First-principles data

According to HSEsol, trigonal Ti$_{2}$WS$_{5}$Te (space group P3m1, No. 156) has a theoretical energy band gap of 0.0 eV.
At the LAK level, SC16 gallium monoarsenide (remark: doubtful: so small a gap may close between the k-points) shows a theoretical energy band gap of 0.1 eV. As measured, GaAs (phase not stated) has a band gap of 1.42 eV (approximate, undoped).